Calculated properties

Ge4TaZr5 (P4/m), +2% (001) biaxial strain; GAM; volume per atom: 19 Å³/atom